We ran r2SCAN+rVV10//rev-vdW-DF2 on the CO2–MoSi2(110) adsorption system (tetragonal substrate, molybdenum/silicon surface termination) (remark: the same calculation in rev-vdW-DF2 missed its lab check on binding energies) and found that its free energy of adsorption with harmonic vibrational contributions at 200 °C and 10 Pa is 0.08 eV, its free energy of adsorption with harmonic vibrational contributions at 300 °C and 10 Pa is 0.34 eV and its free energy of adsorption with harmonic vibrational contributions at 400 °C and 10 Pa is 0.59 eV.
We ran rev-vdW-DF2 on C2H4_ads on iridium (211) (remark: this method missed its lab check on binding energies) and found that its free energy of adsorption with harmonic vibrational contributions at 200 °C and 10 Pa is -0.80 eV, its free energy of adsorption with harmonic vibrational contributions at 300 °C and 10 Pa is -0.55 eV and its free energy of adsorption with harmonic vibrational contributions at 400 °C and 10 Pa is -0.31 eV.
We ran r2SCAN+rVV10//rev-vdW-DF2 on BH2I_ads on molybdenum (321) (remark: the same calculation in rev-vdW-DF2 missed its lab check on binding energies) and found that its free energy of adsorption with harmonic vibrational contributions at 200 °C and 10 Pa is -2.38 eV, its free energy of adsorption with harmonic vibrational contributions at 300 °C and 10 Pa is -2.12 eV and its free energy of adsorption with harmonic vibrational contributions at 400 °C and 10 Pa is -1.86 eV.
When Ru(acac)3/Ru(10-15) (acac: acetylacetonate) is calculated with optB88-vdW//rev-vdW-DF2 (remark: the same calculation in rev-vdW-DF2 missed its lab check on binding energies), the free energy of adsorption with harmonic vibrational contributions at 200 °C and 10 Pa is -3.89 eV, the free energy of adsorption with harmonic vibrational contributions at 300 °C and 10 Pa is -3.51 eV and the free energy of adsorption with harmonic vibrational contributions at 400 °C and 10 Pa is -3.13 eV.